Nb2O5 (Cmmm) by PBE0+D3(BJ) -> computed smallest valence-to-conduction band gap at the same k-point 4.272 eV; vs experimental value: Nb2O5 (orthorhombic, Pbam): band gap = 3.5 eV